Simulation summary

| Formula | Symmetry | System | Method | Remark | Result |
|---|---|---|---|---|---|
| ScNiAl2 | P4/mmm | - | r²SCAN | doubtful: it includes the strain energy of another functional's geometry | energy of mixing from ScAl and NiAl in the Pm-3m structure 157.6 meV/atom |
| ZrSc2O | No. 65 | - | GGA-PBEsol | - | formation energy -1.53 eV/atom |
| ordered ZnS0.6Te0.4 | No. 5 | +3% uniaxial strain along [010] | GGA-PBEsol | without LO-TO splitting | highest zone-center phonon frequency 309 cm-1 |
| Mg5CaN4 | No. 5 | - | r2SCAN+D4 | - | volume 12.8 Å³/atom |
| HgZnCo2Pt8 | No. 139 | - | GGA-PBEsol | - | net magnetic moment 0.45 μB/atom |
| CdMgLi2Sb2 | No. 115 | - | revTPSS | - | volume 24.3 Å³/atom |
| RuVGe | No. 187 | on the lattice of NbRuGe | HSE | without LO-TO splitting | highest zone-center phonon frequency 251 cm-1 |
| Mg2SiGeAs4 | No. 82 | - | LMBJ | - | hole mass (harmonic mean over directions) 0.300 m_e |